Computed values

Zn4MgCdSe6 [P3m1, trigonal] / SevenNet-0 (machine-learned potential) / ΔH_f: -0.78 eV atom⁻¹
Pb3GeSn2 [P3m1, trigonal] / PET-OMAD-S (machine-learned potential) / ΔH_f: 0.20 eV atom⁻¹
PbSi3Ge4 [P-43m, cubic] / DFT (PBE) / ΔH_f: 0.15 eV atom⁻¹
Re3Te2Se2Br [P-1, triclinic] / PBE+D3(BJ) / ΔH_f: -0.30 eV atom⁻¹
A15 V3As / DFT (PBEsol) / ΔH_f: -0.52 eV atom⁻¹
ordered In0.5Ga0.5As [P3m1, trigonal] / PBE+D3 (remark: doubtful: it includes the strain energy of another functional's geometry) / ΔH_f: -0.27 eV atom⁻¹
ordered Ta1.5Nb0.5O5 [Pm, monoclinic] / DFT (PBE) / ΔH_f: -2.77 eV atom⁻¹
PbSbAsO6 [P312] / DFT-LDA / ΔH_f: -1.42 eV atom⁻¹
In2Al2AsSb3 [Cmm2, orthorhombic] / r2SCAN meta-GGA (remark: doubtful: it includes the strain energy of another functional's geometry) / ΔH_f: -0.30 eV atom⁻¹
CdLi2SiO4 [Pmn2_1, orthorhombic] / r2SCAN+D3(BJ) (remark: doubtful: it includes the strain energy of another functional's geometry) / ΔH_f: -2.45 eV atom⁻¹
SnGeRhVTe6, sheet / PET-OMat-S (machine-learned potential) / ΔH_f: -0.21 eV atom⁻¹
WCoP [Pnma, orthorhombic] / MACE-MPA-0 (machine-learned potential) / ΔH_f: -0.46 eV atom⁻¹